First-principles data

FeMo₅Co [Amm2] was studied in MACE-MPA-0 (machine-learned potential) (remark: doubtful: the cell and its end members may not have kept one structure), where its mixing enthalpy with respect to I4/mmm Fe₆Co and I4/mmm Mo₆Co equals 100.7 meV atom⁻¹.